First-principles data

Within r²SCAN, an In atom (neighbours O at 2.11, 2.15, 2.17, 2.17, 2.21 and 2.34 Å; nearest metal Zn at 3.06 Å; 5.49 Å from the defect) at an O vacancy holding one H (charge 0; as H on metal; the missing O was bonded to 1 In and 3 Zn; nearest metals In at 1.6 Å, Zn at 2.2 Å, Zn at 2.3 Å, Zn at 3.0 Å and In at 3.2 Å) in a-InGaZnO₄ (remark: a learned potential made the glass; it may ionize in a larger cell; this form is never the stable one in HSE06) is found to have a local s spin magnetization inside the PAW sphere of 0.007 electrons, a p-electron spin moment of the atom within its PAW sphere of 0.003 electrons and an on-site d spin population (PAW sphere) of 0.001 electrons.